Simulation summary

Within PET-MAD-S 1.6 (machine-learned potential), Nb2WGe6 [C222] is found to have a lowest optical phonon at the zone centre (negative if imaginary) of 112.0 cm⁻¹.
purple plague (AuAl₂) (under uniaxial strain of +0.8% in the [001] direction) was studied in PET-OMat-S (machine-learned potential), where its lowest optical phonon at the zone centre (negative if imaginary) equals 200.7 cm⁻¹.
Within SevenNet-0 (machine-learned potential), Y₃Sc₂BN₆ [Cm] is found to have a lowest optical phonon at the zone centre (negative if imaginary) of -465.8 cm⁻¹.
GaBNAs [P6̄m2] was studied in PET-OMat-S+D3(BJ) (machine-learned potential), where its lowest optical phonon at the zone centre (negative if imaginary) equals -159.7 cm⁻¹.
Within DFT (LDA), Ni₃Sb [P6₃/mmc] is found to have a lowest optical phonon at the zone centre (negative if imaginary) of 103.9 cm⁻¹.
Within GFN1-xTB (tight binding), ordered Ge₀.₉Sn₀.₁ [R3m] is found to have a lowest optical phonon at the zone centre (negative if imaginary) of 30.55 cm⁻¹.
Within PET-OMat-S (machine-learned potential), Ni₃Cd₄ [C2/m] is found to have a lowest optical phonon at the zone centre (negative if imaginary) of 52.86 cm⁻¹.
Within PET-OMat-S (machine-learned potential), D022 TiAl3 [I4/mmm] (-2.4% uniaxial strain along [110], other dimensions held) is found to have a lowest optical phonon at the zone centre (negative if imaginary) of 205.3 cm⁻¹.
AgAlH₄ [I4₁/a] (in the NaAlH₄ lattice) was studied in DFT-PBEsol, where its lowest optical phonon at the zone centre (negative if imaginary) equals -90.26 cm⁻¹.
Within DFT-PBEsol, ordered Mg₀.₅Cd₀.₅Te [P4/mmm] (under uniaxial strain of -0.5% in the [001] direction) is found to have a lowest optical phonon at the zone centre (negative if imaginary) of 27.16 cm⁻¹.
NiSi2 [Fm-3m] was studied in DFT (LDA), where its lowest optical phonon at the zone centre (negative if imaginary) equals 314.1 cm⁻¹.
ordered Sn₀.₅Ge₀.₂₅Si₀.₂₅ [P3m1] ((0001) plane strained biaxially by +0.75%) was studied in DFT (LDA), where its lowest optical phonon at the zone centre (negative if imaginary) equals 45.53 cm⁻¹.